Computed values

cristobalite-type BPO4 in I-4, +2% biaxial strain in the (100) plane
functional: r2SCAN
remark: doubtful
shortest distance from P to its first shell of neighbours: 1.529 Å
longest distance from P to its first shell of neighbours: 1.531 Å